Calculated properties

We ran r²SCAN on orthorhombic potassium metavanadate (Pbcm, orthorhombic) and found that its E<sub>ST</sub> (electron) is 0.69 eV, its self-trapped electron level depth is 1.67 eV and its electron self-trapping energy at a metal or metalloid site is 0.69 eV. When monoclinic Mg<sub>6</sub>Zn<sub>14</sub>MoTe<sub>3</sub>O<sub>32</sub> (C2, monoclinic) is calculated with HSE, the calculated band-gap energy is 3.31 eV. We ran r²SCAN on hexagonal Ni<sub>3</sub>In<sub>2</sub>Ge (P6/mmm, hexagonal) and found that its shear modulus G is 53 GPa and its elastic modulus (E) is 138 GPa. We ran r2SCAN+rVV10 on rhombohedral Pr<sub>2</sub>CoSi (R3m, rhombohedral) (remark: 4f moments left out; the magnetic order is undecided) and found that its maximum on-site magnetic moment is 0.84 Bohr magnetons, its magnetization is 0.06 T, its Fermi-level spin polarization magnitude is 56 % and its energetic preference for ferromagnetism over the lowest-lying alternative ordering is 2 meV per magnetic atom. We ran r²SCAN on rhombohedral ScInO<sub>2</sub> (R-3m, rhombohedral) and found that its formation energy is -2.70 eV per atom. We ran HSE on orthorhombic TlBO<sub>3</sub> (Pnma, orthorhombic) and found that its calculated band-gap energy is 2.30 eV. When monoclinic TiB<sub>3</sub>O<sub>6</sub> (C2/m, monoclinic) is calculated with HSE, the calculated lowest direct bandgap is 3.06 eV. When cubic Ce<sub>2</sub>Y<sub>2</sub>O<sub>7</sub> (Fd-3m, cubic) is calculated with r2SCAN+rVV10, the shear modulus G is 77 GPa and the elastic modulus (E) is 201 GPa. When orthorhombic Ti<sub>9</sub>V<sub>9</sub>Zn<sub>17</sub>Ga<sub>37</sub> (Immm, orthorhombic) is calculated with r²SCAN, the mass density is 7.18 g/cm3, the decomposition energy ΔE<sub>d</sub> (compound minus competing phases) is 73 meV/atom, the crystal binding energy relative to isolated atoms is 3.24 eV per atom and the DOS(E<sub>F</sub>) is 0.39 per eV per atom. When tetragonal Li<sub>2</sub>MgSnSe<sub>4</sub> (I-4, tetragonal) is calculated with r2SCAN+rVV10, the mean atomic volume is 25.4 Å³/atom. When tetragonal LiSr<sub>4</sub>CuSe<sub>2</sub>F<sub>6</sub> (P-4m2, tetragonal) is calculated with r²SCAN, the mass density is 4.70 g/cm3, the decomposition energy ΔE<sub>d</sub> (compound minus competing phases) is 7 meV/atom and the crystal binding energy relative to isolated atoms is 4.89 eV per atom. We ran the study of a molecule's splitting in DFT (r2SCAN, on a path from the gas that only a learned potential relaxed) on the (103) surface plane of orthorhombic Na<sub>3</sub>Sr<sub>2</sub>TaO<sub>6</sub> (Fddd, orthorhombic) (remark: on (103)) and found that its ΔE‡_diss from H<sub>2</sub>(g) (r²SCAN) is 0 eV.